Computed values

Calculations on BaSr2Tl3S3Cl3 (space group Cm, no. 8) with rVV10 yield a bulk modulus of 26 GPa.
With PET-OMAD-S (machine-learned potential), we obtain for silver orthothiophosphate (space group I-42m, no. 121) a bulk modulus of 64 GPa.
Calculations on Y2GaAl (space group P4/mmm) with HSE12s yield a bulk modulus of 65 GPa.
Calculations on MoCo2 (space group Cmcm, no. 63) with DFT-PBEsol yield a bulk modulus of 286 GPa.
With DFT-HSE06, we obtain for Y3LiCu2 (space group P4/mmm, no. 123) a bulk modulus of 47 GPa.
With PET-OMat-S (machine-learned potential), we obtain for Ba3STe2 (space group I4/mmm, no. 139) a bulk modulus of 30 GPa.
Calculations on K2MgZnF6 (space group Fm-3m) with DFT (LDA) yield a bulk modulus of 91 GPa.
Calculations on Ca4Zn (space group I4/m, no. 87) with DFT-PBEsol yield a bulk modulus of 22 GPa.
Calculations on CaAu2In (space group P4/mmm, no. 123) with DFT-PBEsol yield a bulk modulus of 75 GPa.
Calculations on MgIr2Sn2 (space group P-3m1) with DFT-HSE06 yield a bulk modulus of 144 GPa.
With DFT-PBEsol, we obtain for KRbTiF4Cl2 (space group Cm, no. 8) a bulk modulus of 17 GPa.
With HSEsol, we obtain for La2Rh3Ge (space group R-3m, no. 166) a bulk modulus of 140 GPa.